First-principles data

According to HSE06 ΔSCF on r²SCAN+rVV10 geometries, an O atom (in O2; bonded to O, and to Si of the surface; accepting an H bond from N) of reacted O3 (split into H2NO (with NH2 from the slab, with no bond to the surface) and O2 (on Si)) on β-Si3N4(10-10) with 4.5 NH2 and 4.5 NH per nm² (coverage 0.76 per nm²) (remark: not checked against measurements; other products may be lower; less sure, as electrons probably drifted into a level that the hole pulls down) has a chemical shift ΔE<sub>b</sub> of the oxygen 1s binding energy relative to oxygen bonded to oxygen in O<sub>3</sub> vapour of -4.93 eV.
According to r²SCAN+rVV10//rev-vdW-DF2, TiCpCl3 adsorbed on Al-terminated Al3Ti(110) precovered with 7.1 CH3 per nm² (1.4 nm² cell) (remark: the same calculation in rev-vdW-DF2 missed its lab check on clean surfaces; an adsorbed state may be short-lived; the layer has a lower arrangement that the search missed; the layer is metastable) has an energy of adsorption (negative = exothermic) of -0.50 eV.
According to r²SCAN molecular dynamics, the recoil ejection of HfCl from the surface of rearranged form of bare monoclinic HfO2(001), then modified (added HCl: 2.8 per nm²) (E<sub>recoil</sub> = 17.85 eV applied to HfCl as a whole along the outward surface normal, 5 Hf-O surface bonds, Hf 2.05 Å below the topmost atom, 1.06 nm² cell, 0 K, single trajectory, desorbing fragment = kicked atoms and any ligands dragged along, minus those lost) has a Δz of the departing fragment at 13.3 fs of 0.52 Å, a Δz of the departing fragment at 26.8 fs of 1.03 Å, a Δz of the departing fragment at 41.8 fs of 1.54 Å, a Δz of the departing fragment at 56.8 fs of 2.02 Å, a Δz of the departing fragment at 74.8 fs of 2.52 Å and a Δz of the departing fragment at 95.8 fs of 3.02 Å.
According to RPBE, B on an interstitial site of the Al-terminated θ-CuAl<sub>2</sub>(001) / Ta-terminated WC-type TaN(0001) coincidence interface (one impurity atom per 1.08 nm², near-coincidence match of 3:15 surface cells, in-plane rotation 15°, misfit accommodated by straining TaN 0.1% and -3.7%) (remark: the same calculation in r2SCAN missed its lab check; an idealized interface, with no sites tried inside the TaN; the fracture surfaces are metastable; may depend strongly on the coverage; the conductor would break within itself first) has a free-surface minus interface segregation energy per solute atom (Rice-Wang, negative = embrittling), with the solute on the TaN fracture surface of -0.34 eV.
According to rev-vdW-DF2, a single Zn adatom on Si(111) with one CH<sub>3</sub> on each top Si atom (unreacted on the surface) (remark: the same calculation in r2SCAN+rVV10 missed its lab check) has an adsorption energy relative to the isolated gas-phase atom (positive = exothermic) of 0.09 eV.
According to r²SCAN with semicore states, a Zn atom (bonded to 5 O at 1.94 to 2.35 Å) in a-In–Ga–Zn–O with cation ratio In:Ga:Zn = 1:2:1 (non-defective cell, melt-quench realization 8) (remark: such values missed their lab check; a learned potential made the glass) has a QCC C_Q for Zn-67 of 25.5 MHz.
At the PBEsol on HSE06 geometries level, a C dangling bond (backed by three Si) with added NH2 (charge +1; spin moment 1 μB; 0.6 Å into the amorphous SiO2 from the interface at the C face (000-1) of 4H-SiC; nearest its centre are N at 0.1 Å, H at 1.0 Å and H at 1.1 Å) in a stack of SiO<sub>2</sub> on 4H-SiC(0001) and (000-1) (remark: atoms' shifts narrowly missed their lab check; one small model of the interface) shows an initial-state shift in the 2p binding energy of one silicon atom caused by the defect centered 3.9 Å away of 0.50 eV and an initial-state shift in the 1s binding energy of one carbon atom caused by the defect centered 4.2 Å away of 0.46 eV.
At the HSE06 ΔSCF level, an added F atom (bonded to 1 Al at 1.71 Å; 0.8 Å into the amorphous Al2O3 from the interface) at an As dangling bond (backed by one As, one Ga and one In) with added F (charge -1; spin moment 1 μB; 0.2 Å into the In0.5Ga0.5As from the interface) in a stack of Al<sub>2</sub>O<sub>3</sub> on the As-terminated (001) face of In<sub>0.5</sub>Ga<sub>0.5</sub>As (remark: atoms' shifts narrowly missed their lab check; one small model of the interface; the alloy is an ordered stand-in; the mean of any spin-split line; the passivant doesn't stay bonded at the defect; the defect has rebonded away from its first site) shows a F 1s core-level energy below the In<sub>0.5</sub>Ga<sub>0.5</sub>As valence band maximum, with one-point calibration to experiment of 683.26 eV.